{"formula": "Zr3V2Ga3", "sg": "P63/mcm", "xc": "r²SCAN", "stiffness matrix element C11 [GPa]": 235, "stiffness matrix element C12 [GPa]": 103, "stiffness matrix element C13 [GPa]": 39.4, "stiffness matrix element C33 [GPa]": 212, "stiffness matrix element C44 [GPa]": 63.7}
{"formula": "Y2CoSi", "sg": "Amm2", "xc": "r²SCAN", "stiffness matrix element C11 [GPa]": 113, "stiffness matrix element C12 [GPa]": 65.6, "stiffness matrix element C13 [GPa]": 43.5, "stiffness matrix element C22 [GPa]": 112, "stiffness matrix element C23 [GPa]": 51.3, "stiffness matrix element C33 [GPa]": 110}